First-principles data

Formula	Space group	Method	Remark	Result
NPt2TiZr3	Fd-3m, no. 227	r²SCAN	-	E_form -1.3 eV/atom
ZnInNS	P3m1	HSE06 with spin-orbit coupling where it matters, over all directions	-	average electron effective mass 0.13 mₑ
InLi2N2O2P	Pmn2_1, no. 31	HSE	-	calculated electronic band gap 3.7 eV
AsInS	P2_1/m, no. 11	r2SCAN+rVV10	only rough, in a semimetal	second-highest principal plasma energy divided by the highest 0.52